DFT (r2SCAN) predicts that Hf(Y)–Si(Y) in cubic yttrium sesquioxide (-2 charge state, on two yttrium sites, one coordinated by 6 O at 2.25 to 2.33 Å and the other by 6 O at 2.28 Å) (remark: such values missed their lab check, which had only other elements) has an initial-state Y 3d binding-energy shift from the perfect crystal (one atom 2.9 Å from the defect's centre) of -0.24 eV, an initial-state Y 3d binding-energy shift from the perfect crystal (one atom 3.3 Å from the defect's centre) of -0.64 eV, an initial-state Y 3d binding-energy shift from the perfect crystal (one atom 3.8 Å from the defect's centre) of -0.66 eV, an initial-state Y 3d binding-energy shift from the perfect crystal (one atom 4.1 Å from the defect's centre) of -0.89 eV and an initial-state Y 3d binding-energy shift from the perfect crystal (one atom 4.4 Å from the defect's centre) of -0.58 eV.